## amorphous In-Ga-Zn oxide (In:Ga:Zn = 3:1:1), In atom (with a share of the trapped electrons; neighbours O at 2.13, 2.20 and 2.30 Å; nearest metal In at 2.93 Å; 3.19 Å from the defect) at interstitial H (charge -1; as a hydroxyl; nearest metals Ga at 2.6 Å, Ga at 2.7 Å, In at 2.7 Å, In at 2.8 Å and In at 3.2 Å)
r2SCAN meta-GGA results
remark: a learned potential made the glass; metals trap two of the electrons, and in HSE06 such forms are almost never as stable as charge +1
increase in s-electron count within the atomic sphere relative to the same atom without the defect: 0.20

## amorphous GaZnO_x (Ga/Zn = 1/2), Zn atom (with a share of the trapped electrons; neighbours O at 2.02, 2.06 and 2.10 Å; nearest metal Ga at 2.44 Å; 3.83 Å from the defect) at interstitial H (charge -1; as a hydroxyl; nearest metals Ga at 2.3 Å, Ga at 2.5 Å, Ga at 2.5 Å, Zn at 3.0 Å and Zn at 3.5 Å)
r2SCAN meta-GGA results
remark: a learned potential made the glass; metals trap two of the electrons, and in HSE06 such forms are almost never as stable as charge +1
increase in s-electron count within the atomic sphere relative to the same atom without the defect: 0.06

## amorphous InGaO_x (In/Ga = 1/1), In atom (with a share of the trapped electrons; neighbours O at 2.10, 2.13, 2.15 and 2.18 Å; nearest metal In at 2.93 Å; 1.54 Å from the defect) at an O vacancy with one H 3.7 Å away (charge -1; as H on metal; the missing O was bonded to 1 In and 2 Ga; the metals nearest to the vacant site are In at 1.5 Å, In at 2.0 Å, In at 2.4 Å, In at 3.3 Å and Ga at 3.3 Å)
r2SCAN meta-GGA results
remark: a learned potential made the glass; it may ionize in a larger cell; metals trap two of the electrons, and in HSE06 such forms are almost never as stable as charge +1
increase in s-electron count within the atomic sphere relative to the same atom without the defect: 0.05

## amorphous In-Ga oxide (In:Ga = 1:2), Ga atom (with a share of the trapped electrons; neighbours O at 1.90, 1.94 and 2.16 Å; nearest metal Ga at 2.62 Å; 3.17 Å from the defect) at interstitial H (charge -1; as a hydroxyl; nearest metals Ga at 2.5 Å, In at 2.6 Å, Ga at 2.8 Å, In at 2.9 Å and Ga at 2.9 Å)
r2SCAN meta-GGA results
remark: a learned potential made the glass; metals trap two of the electrons, and in HSE06 such forms are almost never as stable as charge +1; includes a lasting rearrangement of the glass
increase in s-electron count within the atomic sphere relative to the same atom without the defect: 0.20

## In-Ga-Zn oxide (amorphous, 10:1:1 metal atomic ratio), In atom (with a share of the trapped electrons; neighbours O at 2.18, 2.19 and 2.29 Å; H at 1.86 Å; nearest metal Ga at 2.76 Å; 1.4 Å from the defect) at an O vacancy with one H 2.5 Å away (charge -1; as H on metal; the missing O was bonded to 2 In and 1 Ga; the metals nearest to the vacant site are In at 1.4 Å, Ga at 1.6 Å, In at 2.2 Å, In at 3.2 Å and In at 3.5 Å)
r2SCAN meta-GGA results
remark: a learned potential made the glass; metals trap two of the electrons, and in HSE06 such forms are almost never as stable as charge +1
increase in s-electron count within the atomic sphere relative to the same atom without the defect: 0.11

## amorphous InGaO_x (In/Ga = 2/1), In atom (with a share of the trapped electrons; neighbours O at 2.17, 2.17, 2.24, 2.27 and 2.33 Å; H at 2.38 Å; nearest metal In at 3.09 Å; 1.96 Å from the defect) at an O vacancy holding one H (charge -1; as H on metal; the missing O was bonded to 2 In and 2 Ga; nearest metals In at 1.6 Å, In at 2.0 Å, Ga at 2.2 Å, Ga at 3.0 Å and Ga at 3.3 Å)
r2SCAN meta-GGA results
remark: a learned potential made the glass; it may ionize in a larger cell; metals trap two of the electrons, and in HSE06 such forms are almost never as stable as charge +1; includes a lasting rearrangement of the glass
increase in s-electron count within the atomic sphere relative to the same atom without the defect: 0.05

## amorphous InZnO_x (In/Zn = 1/2), In atom (with a share of the trapped electrons; neighbours O at 2.19, 2.20, 2.21, 2.26 and 2.28 Å; nearest metal Zn at 2.82 Å; 6.67 Å from the defect) at interstitial H (charge -1; as a hydroxyl; nearest metals Zn at 2.7 Å, In at 2.7 Å, Zn at 2.8 Å, Zn at 3.1 Å and Zn at 3.1 Å)
r2SCAN meta-GGA results
remark: a learned potential made the glass; it may ionize in a larger cell; metals trap two of the electrons, and in HSE06 such forms are almost never as stable as charge +1; includes a lasting rearrangement of the glass
increase in s-electron count within the atomic sphere relative to the same atom without the defect: 0.10

## amorphous InGaO_x (In/Ga = 1/5), Ga atom (with a share of the trapped electrons; neighbours O at 1.90, 1.90 and 1.94 Å; nearest metal Ga at 2.65 Å; 1.55 Å from the defect) at an O vacancy (charge 0; the missing O was bonded to 3 Ga; nearest metals Ga at 1.5 Å, Ga at 1.6 Å, Ga at 2.1 Å, Ga at 3.3 Å and Ga at 3.4 Å)
r2SCAN meta-GGA results
remark: a learned potential made the glass
increase in s-electron count within the atomic sphere relative to the same atom without the defect: 0.10